We ran DFT (PBEsol) on zinc aluminate spinel [Fd3̄m, cubic] (+3% shear, axes [001] and [110]) and found that its orientationally averaged effective hole mass (harmonic average) is 0.892 m_e, its E_strained − E_unstrained is 3.712 meV/atom and its tangential stress is 4.183 GPa.